{"formula": "B7N2P3As2", "sg": "R3m", "xc": "PET-OMAD-S (machine-learned potential)", "remark": "without LO-TO splitting", "highest zone-center phonon frequency [cm-1]": 985}
{"formula": "Zr₄RuRh", "sg": "P4/mmm", "xc": "HSE06", "remark": "doubtful: it includes the strain energy of another functional's geometry", "formation energy [eV/atom]": -0.6}
{"formula": "WP", "sg": "I4₁md", "xc": "HSE06", "remark": "doubtful: it includes the strain energy of another functional's geometry", "formation energy [eV/atom]": -0.4}
{"formula": "SrPt₂As", "sg": "I4̄2d", "xc": "HSE06", "calculated band gap [eV]": 0.0}
{"formula": "ZrW₂MoC₄", "sg": "C2/m", "xc": "MACE-MPA-0 (machine-learned potential)", "shear modulus (Hill average) [GPa]": 142.9, "Young's modulus (Hill average) [GPa]": 366.9, "Poisson's ratio (Hill average)": 0.284, "longitudinal speed of sound in a polycrystal [km/s]": 6.466, "transverse speed of sound in a polycrystal [km/s]": 3.553, "elastic Debye temperature [K]": 529.3}
{"formula": "C₆H₁₈N₈O₆Te₂", "sg": "P1̄", "xc": "HSE06+D3(BJ)", "calculated smallest direct gap [eV]": 3.168}
{"formula": "Mo12IrRh3", "sg": "Fm-3", "xc": "rMS-RPBEl", "density of states within about 0.4 eV of the Fermi level [states/eV per atom]": 1.129}
{"formula": "CrMn₃", "sg": "Pm3̄m", "xc": "PBEsol", "density of states within about 0.2 eV of the Fermi level [states/eV per atom]": 1.317, "mean Fermi velocity [10⁵ m/s]": 3.972, "shear modulus (Hill average) [GPa]": 111.8, "Young's modulus (Hill average) [GPa]": 298.3, "elastic constant C11 [GPa]": 382.3, "elastic constant C12 [GPa]": 256.9}